Calculated properties

We ran r²SCAN ΔSCF on an O atom (neighbours Ga at 1.82 Å (which has 4 O), Ga at 1.86 Å (4 O), In at 2.23 Å (6 O); 2.54 Å from the defect) at an O vacancy holding one H (charge +1; as H on metal; the missing O was bonded to 1 In, 1 Ga and 2 Zn; nearest metals Ga at 2.0 Å, Zn at 2.2 Å, Zn at 2.4 Å, In at 3.0 Å and Ga at 3.1 Å) in amorphous form of InGaZnO4 (remark: not checked against measurements; a learned potential made the glass; without the cell's charged background, about 0.2 eV higher per unit of positive charge) and found that its O 1s core-level binding energy shift relative to the O average in the defect-free film is 0.51 eV.

We ran rev-vdW-DF2//r²SCAN+rVV10 on the reaction C2H2N3* + H2O → triazole + OH* at a full inhibitor layer of 1,2,4-triazole (bound by triazole + OH* → C2H2N3* + H2O; 3.4 per nm²) on amorphous SiO2 with 4.1 OH per nm² (1.45 nm² cell) (remark: r2SCAN+rVV10 missed its lab check on layers' densities and losses; one patch of a glass that a learned potential made; the slab has a lower form) and found that its E_a from the adsorbed state is 0.26 eV, its ΔE‡ relative to the separated reactants is -0.36 eV, its reaction energy before product desorption, relative to the separated reactants is -0.96 eV, its reaction energy from the separated reactants to the separated products is -0.38 eV and its gaseous product desorption energy is 0.58 eV.